Q: What does r²SCAN+rVV10 give for AlNi2NaO6 (No. 8) (no spin)?
A: The formation enthalpy is -1.69 eV/atom.

Task: estimate the DFT-r2SCAN result for Ru3LuB (No. 221).
Answer: formation enthalpy -0.34 eV/atom

Q: What does DFT-HSE06 give for AlCu2BS4 (No. 82)?
A: The formation enthalpy is -0.71 eV/atom.

Q: What does r²SCAN+D4 give for SeBr2 (R-3)?
A: The formation enthalpy is 0.01 eV/atom.

Q: What does r²SCAN+rVV10 give for La3CrAs5 (P63/mcm)?
A: The formation enthalpy is -1.26 eV/atom.

Task: estimate the DFT-r2SCAN result for Ta8LaN (No. 139).
Answer: formation enthalpy -0.16 eV/atom

Task: estimate the DFT-r2SCAN result for SnIrYb (No. 189).
Answer: formation enthalpy -0.76 eV/atom

Q: What does DFT-r2SCAN give for In3AuPt2Lu3 (No. 189) (no spin)?
A: The formation enthalpy is -0.99 eV/atom.

Q: What does PBE+U give for VPu2CrO6 (No. 14)?
A: The formation enthalpy is -2.86 eV/atom.

Task: estimate the DFT-PBE result for SrLiAs (No. 194).
Answer: formation enthalpy -1.03 eV/atom

Task: estimate the r²SCAN+rVV10 result for VCoRb2S4 (No. 70).
Answer: formation enthalpy -1.22 eV/atom

Q: What does DFT-r2SCAN give for NiTiH (No. 123)?
A: The formation enthalpy is -0.36 eV/atom.

Q: What does DFT-r2SCAN give for NbTcB (Cmcm)?
A: The formation enthalpy is -0.53 eV/atom.

Task: estimate the DFT-r2SCAN result for YFeN2 (P4/mmm).
Answer: formation enthalpy -1.01 eV/atom

Task: estimate the DFT-PBE result for ZrK2Se3 (No. 15).
Answer: formation enthalpy -1.36 eV/atom

Q: What does HSEsol give for PtRb2Br5 (No. 123)?
A: The formation enthalpy is -1.20 eV/atom.